First-principles data

trigonal CdHg5S3Se3 (P3m1, #156) by Stillinger-Weber (force field) (remark: without LO-TO splitting) -> top optical phonon 345 cm⁻¹
Sc3GaAl2N6 (Cm) by BLYP -> mean electron mass 0.83 electron masses
orthorhombic Fe4ULiAs4 (Cmmm, #65) by PBEsol -> computed band gap 0.00 eV
trigonal ZnCd2Se3 (P3m1, #156), in the Cd2ZnS3 lattice by Stillinger-Weber (force field) -> elastic constant C44 36.63 GPa, Poisson's ratio (Hill average) 0.316, longitudinal speed of sound in a polycrystal 4.528 km/s, transverse speed of sound in a polycrystal 2.347 km/s, elastic Debye temperature 275.1 K
orthorhombic Al2CuIr2MnZr2 (Fmm2, #42) by PBEsol -> volume 14.9 Å³ per atom
rhombohedral Fe6Ta7 (R-3m, #166) by PET-OMat-S (machine-learned potential) -> energy of formation -0.17 eV per atom
cubic Ga4As3Bi (P-43m, #215), [001]–[110] shear strain: +1.5% by PBEsol (remark: doubtful: the k-mesh, or the interpolation on it, may be too coarse) -> energy relative to the unstrained cell 0.553 meV/atom, shear stress 0.560 GPa
SrHfSb2O8 (P-3m1) by AM05 -> mean electron mass 0.41 electron masses
monoclinic Sc4As2Se3 (C2/m, #12), +1.5% [010] uniaxial strain by r2SCAN -> computed band gap 0.45 eV
Rh5Pt (P-62m) by rVV10 -> density of states within about 0.2 eV of the Fermi level 1.822 states/eV per atom
tetragonal FeTa4P (P4/mcc, #124), under biaxial strain of -1.2% in the (001) plane by PBEsol -> volume 15.1 Å³ per atom
ReSTe (F-43m), +3% uniaxial strain along [110] by SCAN0 -> computed band gap 1.02 eV
K2Au (P6/mmm) by HSE06 -> elastic constant C44 1.51 GPa
rhombohedral SbGa3P2As2 (R3m, #160) by LAK -> density of states within about 0.2 eV of the Fermi level 0.294 states/eV per atom
monoclinic CdLiI3 (C2/m, #12) by r2SCAN+D3(BJ) -> lattice constant a 14.49 Å, lattice constant b 4.300 Å, lattice constant c 11.85 Å, density 4.509 g/cm³, mean distance to the nearest neighbour 2.808 Å, β of the conventional cell 93.96 °
trigonal WHf2S5Te (P3m1, #156) by rVV10 -> energy of formation -1.10 eV per atom
orthorhombic CrGa2TeO8 (Cmmm, #65) by PBEsol -> density of states within about 0.4 eV of the Fermi level 0.184 states/eV per atom, spin polarisation near the Fermi level 88.97 %, largest spin moment on one atom 1.957 μB
orthorhombic AlCuNi (Imma, #74), 1.5 GPa by r2SCAN -> lattice constant a 4.580 Å, lattice constant b 4.815 Å, lattice constant c 6.616 Å, density 6.794 g/cm³, mean distance to the nearest neighbour 2.453 Å, shortest distance from Ni to its first shell of neighbours 2.344 Å
monoclinic C4H9N7 (P21/m, #11), 8 GPa by HSEsol -> computed smallest direct gap 5.657 eV
BiVO4 (Cmcm) by r2SCAN -> mean electron mass 1.02 electron masses
Ag2TlInS4 (I-4) by HSE06 -> computed smallest direct gap 0.890 eV
Zn2HfZrN4 (P2/m) by HSE06 -> elastic Debye temperature 405.7 K
cubic PtLi2H6 (Fm-3m, #225) by HSE06 -> computed band gap 3.86 eV
D022 Al3V by r2SCAN -> density of states within about 0.2 eV of the Fermi level 0.214 states/eV per atom, mean Fermi velocity 2.033 10⁵ m/s
tetragonal AlPd2 (I4/mcm, #140) by r2SCAN -> volume 14.8 Å³ per atom
tetragonal PdNi2Zr5 (P-4m2, #115) by SevenNet-0 (machine-learned potential) (remark: without LO-TO splitting) -> top optical phonon 225 cm⁻¹
tetragonal AlCuCoRu (P4mm, #99) by r2SCAN (remark: without LO-TO splitting) -> top optical phonon 305 cm⁻¹
rhombohedral HfSeCl2 (R3m, #160) by MACE-MPA-0 (machine-learned potential) -> volume 21.0 Å³ per atom
monoclinic ScGdY2S6 (C2/m, #12) by r2SCAN -> hole mass (harmonic mean over directions) 0.763 m_e, largest spin moment on one atom 6.763 μB
LaAg2Sn2 (I4/mmm) by r2SCAN -> volume 24.7 Å³ per atom
monoclinic InCs2Sb (P21/m, #11), +0.5% [010] uniaxial strain by HSE06 -> lattice constant a 7.897 Å, lattice constant b 4.688 Å, lattice constant c 11.38 Å, density 4.160 g/cm³, mean distance to the nearest neighbour 3.431 Å, shortest distance from In to its first shell of neighbours 2.936 Å
monoclinic V2FeS4 (C2/m, #12) by PBEsol -> volume 13.6 Å³ per atom